Calculated properties

cubic GeTe(100) covered by tetragonal Ba2Nb5O9(001); r2SCAN+rVV10; closest atomic contact across the interface: 3.61 Å; interfacial dipole shift: -1.87 eV
cubic GaSb(110) covered by cubic TiN(100), lattice match 2; r2SCAN+rVV10 (remark: this method failed a lab check: work of separation); interfacial work of separation: 0.786 J m-2